DFT results

With revPBE+D3(BJ), we obtain for ordered Ge1.5Si1.5N4 in R3, rhombohedral ((10-10) plane strained biaxially by -2.4%) (remark: doubtful) an orientationally averaged effective hole mass (harmonic average) of 1.406 m₀. With DFT (PBEsol), we obtain for ordered In0.75Al0.25N in C2/m, monoclinic a calculated direct gap E_g,dir of 1.250 eV.